[PBEsol] Cu2InGaS4 (I-4), on the lattice of Cu2InGaSe4: ⟨dNN⟩ = 2.434 Å, ⟨dNN⟩ (S site, 4-fold coordination) = 2.459 Å